Computed values

| Crystal | Space group | Case | Functional | Remark | Result |
|---|---|---|---|---|---|
| hexagonal La2O3 | P-3m1 | Y at the La position neighboring Al at the La position, charge +1, spin 1/2, about C1 symmetry, nucleus: O with 1 O at 2.47 Å, 1 Y at 2.47 Å and 4 La at 2.58 to 3.17 Å, with the most spin | r2SCAN on HSE06 geometries | a lower, rearranged state exists | ¹⁷O CQ -12.3 MHz; spin density integrated over the atom's Voronoi cell 0.714 electrons |
| rhombohedral Bi2Te3 | - | Nb at the Bi position | r2SCAN+rVV10 with HSE06 band edges | a charge may not be stable; such peaks were too low in GaN; this method missed its lab check on levels | PL band maximum ħω_max for radiative capture of a VBM hole in charge state 0 0.37 eV |